First-principles data

r²SCAN+rVV10 run on Ge8 S3 Tl4 (P3̄m1) finished: shear elastic modulus = 24 GPa, E = 59 GPa
r²SCAN+rVV10 run on Li3Ti4Pt4In3Sn (R3m) finished: shear elastic modulus = 66 GPa, E = 172 GPa
r2SCAN run on SrAl2O4 (P21) finished: shear elastic modulus = 49 GPa, E = 123 GPa
r2SCAN run on Ba3 Ge1 Sc1 (P4/nmm) finished: shear elastic modulus = 12 GPa, E = 28 GPa
r2SCAN run on Ag2 K3 (C2/c) finished: shear elastic modulus = 5 GPa, E = 13 GPa
r²SCAN+rVV10 run on Ba1 Cd4 S3 Se2 (P4̄m2) finished: shear elastic modulus = 18 GPa, E = 49 GPa
PBEsol run on Cu3Pt6SiB3S14 (P2221) finished: shear elastic modulus = 43 GPa, E = 114 GPa
r2SCAN run on Al2 Ba3 O5 Te1 (P2₁3) finished: shear elastic modulus = 34 GPa, E = 88 GPa
r²SCAN+rVV10 run on Sr4Sb2Te (I-42d) finished: shear elastic modulus = 23 GPa, E = 58 GPa
r²SCAN+rVV10 run on Rb1 Sb9 Sn1 Sr10 (Iba2) finished: shear elastic modulus = 21 GPa, E = 51 GPa
r2SCAN run on Ta5Ru3 (R-3m) finished: shear elastic modulus = 114 GPa, E = 299 GPa
r²SCAN+rVV10 run on Cd5 Cs2 Se8 Sn1 (P4̄2m) finished: shear elastic modulus = 7 GPa, E = 19 GPa
r2SCAN run on La3 O6 Pd2 (I4/mmm) finished: shear elastic modulus = 47 GPa, E = 127 GPa
r2SCAN run on Cu3Au-type TiPt₃ finished: shear elastic modulus = 117 GPa, E = 306 GPa
r²SCAN+D4 run on SbTe (R-3m) finished: shear elastic modulus = 12 GPa, E = 34 GPa
r2SCAN run on As1 Li1 O5 Pt1 (C2/c) finished: shear elastic modulus = 43 GPa, E = 112 GPa
r2SCAN run on Al10 Ga3 Sc1 Zn1 Zr1 (P4mm) finished: shear elastic modulus = 57 GPa, E = 143 GPa
r2SCAN run on Ag1 O1 P1 Th1 (P4/nmm) finished: shear elastic modulus = 66 GPa, E = 168 GPa
r²SCAN+U run on O6 Pt2 V1 (P4₂/mnm) finished: shear elastic modulus = 103 GPa, E = 273 GPa
r²SCAN+U run on Ag2 As3 Fe1 Mg2 O12 (C2/c) finished: shear elastic modulus = 49 GPa, E = 130 GPa
r2SCAN run on WMoB4 (Pmmn) finished: shear elastic modulus = 257 GPa, E = 605 GPa
r²SCAN+U run on Cr4 La3 O16 Y1 (P1) finished: shear elastic modulus = 36 GPa, E = 99 GPa
PBEsol run on Mo1 Re2 Ti1 (Fm3̄m) finished: shear elastic modulus = 143 GPa, E = 369 GPa
r2SCAN run on ordered CsSn₀.₅Ge₀.₅ (I4̄c2) finished: shear elastic modulus = 7 GPa, E = 17 GPa
PBEsol run on Ba4 K1 Nb4 O24 Rb3 Ti4 (R3m) finished: shear elastic modulus = 39 GPa, E = 106 GPa
r2SCAN run on Pb1 Pd6 Sn1 (P4/mmm) finished: shear elastic modulus = 55 GPa, E = 147 GPa
r2SCAN run on LiAl7 (P4/mmm) finished: shear elastic modulus = 43 GPa, E = 109 GPa
r2SCAN run on Ge1 Ir1 (Pnma) finished: shear elastic modulus = 68 GPa, E = 182 GPa
r2SCAN run on Hf2 N2 O19 Sc4 Si6 (C2/m) finished: shear elastic modulus = 82 GPa, E = 213 GPa
r²SCAN+U run on Be1 Ni1 O2 (Fdd2) finished: shear elastic modulus = 84 GPa, E = 216 GPa
r2SCAN run on Al1 Ge2 Y2 (P4/mbm) finished: shear elastic modulus = 51 GPa, E = 127 GPa
PBEsol run on Ba2 C6 Na1 S2 (P3̄m1) finished: shear elastic modulus = 44 GPa, E = 109 GPa